## cubic gallium arsenide, complex formed by a missing As atom and Ga on the As site, charge 0, spin 1/2, about C1 symmetry, nucleus: As with 4 Ga at 2.45 to 2.47 Å, 4.21 Å from the atom with the most spin
PBEsol on HSE06 geometries results
remark: the sign means little, as η is near 1
eQV_zz/h at the ⁷⁵As nucleus: 14.3 MHz

## step Ru(acac)2(CO)2* → Ru(acac)(CO)2* + acac* on an Ru(10-15) slab carrying 10.6 preadsorbed B per nm², 1.69 nm² cell, acac: acetylacetonate
harmonic transition-state theory on optB88-vdW//rev-vdW-DF2 results
remark: the same calculation in rev-vdW-DF2 missed its lab check on clean surfaces' barriers; the barrier may be too high, as the path starts above the reactants' lowest state; the surface itself rearranges; the search may have missed a lower arrangement of the layer; DFT didn't follow the whole path; may be too fast, as any rise to the separated fragments isn't counted
log10 of the reaction probability per incident gas molecule at 300 °C: 0.0

## clean h-La2O3(0001) surface, N atom (bonded to 2 O and La of the surface) of reacted NF3 (split into NO (with O from the slab, on La and O) and 3 × F (on La)), coverage 0.83 per nm²
r2SCAN ΔSCF on r2SCAN+rVV10 geometries results
remark: not checked against measurements; other products may be lower
N 1s BE shift, initial-state part (reference: N bonded to 3 F in gas-phase NF3): -3.44 eV

## m-hafnium oxide, Te on the O site, charge +1, spin 1/2, on the O site with 3 Hf at a mean 2.08 Å, about C1 symmetry, nucleus: O with 4 Hf at 2.17 to 2.26 Å, 2.85 Å from the atom with the most spin
PBEsol on HSE06 geometries results
remark: this charge is never the stable one
¹⁷O isotropic hyperfine coupling constant: -27.2 MHz
¹⁷O anisotropic HFCC A_aniso (A∥ = A_iso + 2A_aniso): -8.04 MHz
¹⁷O CQ: -0.60 MHz
atomic spin population (Voronoi partitioning): 0.062 electrons

## Al7BN8 (space group No. 8), W in an interstitial position, an ordered alloy
HSE06 results
remark: a lower state may be missing; this method missed its lab check on levels
photoluminescence linewidth at 300 K for recombination of a conduction-band electron with the defect in charge state +1: 0.67 eV

## H-terminated Ge(111) (one H per surface Ge atom), ordered monolayer of the alkyne C6H10 (Ge-H* + R-C≡CH → Ge-CH=CHR*, R = butyl)
rev-vdW-DF2 results
remark: this kind of calculation missed its lab check
grafting density σ with the lower energy per molecule (tested at 3.61 and 4.81): 4.81 molecules/nm²

## adsorbate-free β-Si3N4(0001) surface, band of the antisymmetric C-H stretch of CH3 bonded to N (the 3rd highest in wavenumber of 3 such; one mode per cell) at the reacting site after the step SiMe3(NMe2) → SiMe3* + NMe2*, 1.5 nm² cell
PBEsol results
remark: such values missed their lab check in r2SCAN+rVV10; the product may have lower forms
harmonic frequency: 2950 cm^-1

## α-quartz SiO2 (space group P3221), C on O's site next to P on Si's site, in its lowest form at each charge
HSE06 results
remark: the supercell may bias an open shell's anisotropy; not checked against measurements
rate of change of formation energy with (001) in-plane biaxial tensile strain at charge 0: -1 meV/%
strain derivative of the defect formation energy for uniaxial stress along [100] (tensile strain positive), charge state 0, minimum over defect orientations: -17 meV/%
maximum ∂E_form/∂ε over orientations, uniaxial tension along [100] with lateral relaxation, charge state 0: 24 meV/%